First-principles data

Within PBEsol ΔSCF on r2SCAN+rVV10 geometries, a Ga atom (in C4H10Ga; bonded to 2 C, and to 3 Al of the surface) of reacted GaEt3 (split into C4H10Ga (on Al) and C2H5 (on Al)) on bare Al(111) surface (coverage 0.91 per nm²) (remark: its lab check passed, but had no case like this; its calibration, in a metal, may not carry over; other products may be lower) is found to have a Ga 2p3/2 binding energy (referenced to the Fermi level, calibrated to one measured line) of 1116.10 eV.
Within r2SCAN ΔSCF on r2SCAN+rVV10 geometries, a surface Ga atom (bonded to 3 As, and to P of the adsorbate; 0.6 Å below the adsorbate-free surface's top heavy atom) beside intact adsorbed PH3 on bare, unpassivated (110) In₀.₅Ga₀.₅As (coverage 0.69 per nm²) (remark: its lab check passed, but had no case like this; the alloy is an ordered stand-in; its calibration, in a metal, may not carry over) is found to have a BE(Ga 2p3/2) relative to E_vac of the surface prior to adsorption (single-line experimental calibration) of 1121.86 eV.
Within r2SCAN ΔSCF on r2SCAN+rVV10 geometries, a Ga atom (in C4H10Ga; bonded to 2 C, and to 2 O of the surface) of reacted GaEt3 (split into C4H10Ga (on O) and C2H5 (on Ga)) on clean β-Ga₂O₃(010) slab (coverage 0.73 per nm²) (remark: its lab check passed, but had no case like this; the surface is metastable, as it has a lower form; its calibration, in a metal, may not carry over; other products may be lower) is found to have a BE(Ga 2p3/2) relative to E_vac of the surface prior to adsorption (single-line experimental calibration) of 1122.88 eV.
A Ga atom (bonded to 3 C, and to N of the surface) of intact adsorbed GaMe3 on bare GaN(10-10) (coverage 1.01 per nm²) was studied in HSE06 ΔSCF on r2SCAN+rVV10 geometries (remark: its lab check passed, but had no case like this; its calibration, in a metal, may not carry over; at best metastable, as a reacted form is lower), where its BE(Ga 2p3/2) relative to E_vac of the surface prior to adsorption (single-line experimental calibration) equals 1120.85 eV.
Within r2SCAN ΔSCF on r2SCAN+rVV10 geometries, a surface Ga atom (bonded to 4 O, and to O of the adsorbate; 1.0 Å below the adsorbate-free surface's top heavy atom) beside the adsorbed product of the step O-Ti(OiPr)3* + H2O → O-Ti(OH)(OiPr)2* + iPrOH (earlier: Ti(OiPr)4 binds at O-H and loses OiPr as iPrOH) on am-InGaZnO₄ with a surface OH concentration of 6.9 per nm² (coverage 0.86 per nm²) (remark: its lab check passed, but had no case like this; one small patch, and a learned potential made the glass; the surface is metastable, as it has a lower form; its calibration, in a metal, may not carry over; the product may have lower forms) is found to have a BE(Ga 2p3/2) relative to E_vac of the surface prior to adsorption (single-line experimental calibration) of 1122.02 eV.
Within r2SCAN ΔSCF on r2SCAN+rVV10 geometries, a Ga atom (in a molecule with no bond to the surface; bonded to 2 C) of intact adsorbed GaMe3 on clean β-Si₃N₄(101̄0) slab (coverage 0.76 per nm²) (remark: its lab check passed, but had no case like this; partly dissociated, with a bond stretched by over 18%; its calibration, in a metal, may not carry over; at best metastable, as a reacted form is lower; less sure, as electrons probably drifted into a level that the hole pulls down; a charge-transfer final state, so the main line may lie higher) is found to have a BE(Ga 2p3/2) relative to E_vac of the surface prior to adsorption (single-line experimental calibration) of 1125.54 eV.
A Ga atom (in C2H6Ga; bonded to 2 C, and to 4 W of the surface) of the adsorbed product of the step GaMe3 → GaMe2* + Me* on bare W(110) (coverage 0.88 per nm²) was studied in RPBE ΔSCF on r2SCAN+rVV10 geometries (remark: its lab check passed, but had no case like this; its calibration, in a metal, may not carry over; the product may have lower forms), where its Ga 2p3/2 binding energy (referenced to the Fermi level, calibrated to one measured line) equals 1116.10 eV.
Within HSE06 ΔSCF on r2SCAN+rVV10 geometries, a Ga atom (in C4H10Ga; bonded to 2 C, and to 2 O of the surface) of the adsorbed product of the step O-H* + GaEt3 → O-GaEt2* + C2H6 on hydroxyl-covered monoclinic HfO₂(1̄11) with OH densities of 2.3 nm⁻² (terminal) and 2.3 nm⁻² (bridging) (coverage 0.76 per nm²) (remark: its lab check passed, but had no case like this; its calibration, in a metal, may not carry over; the product may have lower forms) is found to have a BE(Ga 2p3/2) relative to E_vac of the surface prior to adsorption (single-line experimental calibration) of 1121.81 eV.
A surface Ga atom (bonded to 3 As, and to C of the adsorbate; 0.1 Å below the adsorbate-free surface's top heavy atom) beside reacted GaEt3 (split into C4H10Ga (on As) and C2H5 (on Ga)) on bare, unpassivated (110) GaAs (coverage 0.74 per nm²) was studied in HSE06 ΔSCF on r2SCAN+rVV10 geometries (remark: its lab check passed, but had no case like this; its calibration, in a metal, may not carry over; other products may be lower), where its BE(Ga 2p3/2) relative to E_vac of the surface prior to adsorption (single-line experimental calibration) equals 1121.43 eV.